rhodium silicide (Pnma, orthorhombic), vacancy-mediated Co diffusion, Rh sublattice, paired with V_Rh, lattice parameters b < a < c / RPBE on r²SCAN geometries / μ(Co) in the lowest-energy state: 0.67 μB
niobium disilicide (P6$_{2}$22, hexagonal), vacancy-mediated Co diffusion, substitutional on the Si site, paired with V_Si / optB86b-vdW on r²SCAN geometries / μ(Co) in the lowest-energy state: 0.57 μB